compound & symmetry & case & functional & work function [eV] \\
\hline
HoCoSi (201) surface & Pnma, No. 62 & non-spin-polarized & DFT (PBEsol) & 3.7 \\
Sr$_{21}$La$_{6}$O$_{26}$ (100) surface & Fm$\bar{3}$m, No. 225 & - & DFT (r2SCAN) & 2.7 \\
Ta$_{2}$IrAl$_{3}$ (10$\bar{1}$0) surface & P6$_{3}$/mmc, No. 194 & - & DFT (PBEsol) & 4.0 \\
Rh2PdSi & Pnma & (100) surface & DFT (r2SCAN) & 4.2 \\
Au$_{2}$Zn$_{3}$ (021) surface & Cmcm, No. 63 & - & r2SCAN+rVV10 & 4.4 \\
NaAl$_{4}$W$_{3}$Re$_{4}$O$_{27}$ (110) surface & Pmc2$_{1}$, No. 26 & - & DFT (r2SCAN) & 5.8 \\
Pd$_{3}$Pb$_{2}$Sb (21$\bar{3}$0) surface & P6$_{3}$/mmc, No. 194 & - & DFT (r2SCAN) & 4.4 \\
ZrCuZn2 & Fm-3m & (110) surface & DFT (r2SCAN) & 4.2 \\
LiThSb$_{2}$ (130) surface & Pbcm, No. 57 & - & r2SCAN+rVV10 & 4.0 \\
Pt5SbTe2 & I4/mmm & (001) surface & r2SCAN+D4 & 3.7 \\
manganese aluminum boride MAB phase (111) surface & - & - & DFT (PBEsol) & 5.0 \\
Zr4InC3 & P63/mmc & (10-10) surface & DFT (PBEsol) & 3.7 \\
TiIrSbO$_{6}$ (110) surface & P4$_{2}$nm, No. 102 & - & DFT (r2SCAN) & 6.1 \\
Ni$_{3}$Ge$_{4}$ (20$\bar{1}$) surface & C2/m, No. 12 & non-spin-polarized & DFT (r2SCAN) & 4.5 \\
Sc$_{10}$Ti$_{4}$N$_{15}$ (101) surface & C2/m, No. 12 & - & DFT (r2SCAN) & 2.9 \\
CsMo3S3 & P63/m & (10-10) surface & r2SCAN+rVV10 & 2.8 \\
Ir$_{2}$InSb (11$\bar{2}$0) surface & P$\bar{6}$m2, No. 187 & - & DFT (r2SCAN) & 4.8 \\
Pt$_{3}$Al$_{4}$Si$_{4}$ (051) surface & Ibam, No. 72 & - & DFT (r2SCAN) & 4.7 \\
SrCu$_{2}$Si (10$\bar{1}$7) surface & R$\bar{3}$m, No. 166 & - & DFT (r2SCAN) & 3.3 \\
MnFeNi$_{2}$B$_{4}$ (110) surface & Imm2, No. 44 & - & DFT (r2SCAN) & 5.2 \\
BaSc$_{3}$Te$_{6}$ (10$\bar{1}$) surface & C2/m, No. 12 & - & DFT (r2SCAN) & 5.4 \\
As5Te4 & P-3m1 & (10-11) surface & r2SCAN+rVV10 & 4.3 \\
HfNi$_{3}$ (111) surface & Pm$\bar{3}$m, No. 221 & non-spin-polarized & DFT (r2SCAN) & 4.7 \\
In$_{3}$SbSe$_{2}$ (112) surface & I4/mmm, No. 139 & - & r2SCAN+rVV10 & 4.3 \\
La$_{2}$NiIr$_{3}$ (11$\bar{2}$3) surface & R$\bar{3}$m, No. 166 & non-spin-polarized & DFT (r2SCAN) & 3.1 \\
Ti$_{4}$Ta$_{2}$C$_{5}$ (10$\bar{1}$) surface & C2/m, No. 12 & - & DFT (r2SCAN) & 3.8 \\
Fe$_{3}$Pt (211) surface & Fm$\bar{3}$m, No. 225 & - & DFT (r2SCAN) & 4.4 \\
LaWB$_{4}$ (010) surface & Pbam, No. 55 & - & DFT (r2SCAN) & 3.4 \\
Hf$_{2}$Mo$_{3}$Si (11$\bar{2}$2) surface & P6$_{3}$/mmc, No. 194 & - & DFT (r2SCAN) & 3.8 \\
LiRu$_{2}$Si (331) surface & Fm$\bar{3}$m, No. 225 & - & DFT (r2SCAN) & 3.8 \\
LiInPb$_{2}$ (221) surface & P4/mmm, No. 123 & - & DFT (r2SCAN) & 3.8 \\
LaGaO (171) surface & Cmcm, No. 63 & - & DFT (r2SCAN) & 2.6 \\